Computed values

hcp thulium by r2SCAN (remark: 4f moments left out) -> spin moment per Tm atom 0.34 μ_B [observed: ordered moment 7 μB (hexagonal, for Tm, neutron diffraction)]